Simulation summary

formula  system  theory  O-La separation at the saddle point (bond formed in the reaction) [Å]  H-Cl separation at the saddle point (bond formed in the reaction) [Å]  H-O separation at the saddle point (bond broken in the reaction) [Å]  Cl-La distance at the transition state, a bond that the reaction breaks, shorter of two [Å]  Cl-La distance at the transition state, a bond that the reaction breaks, longer of two [Å]  ν_imag of the transition state (lower bound) [cm^-1]
LaCl3 (10-10) surface  ligand transfer Cl* + Hacac → acac* + HCl, which hands acac to a top La atom (originally bonded to 8 Cl), 1.96 nm² cell  r2SCAN+rVV10  2.37  1.32  1.69  3.77  4.18  32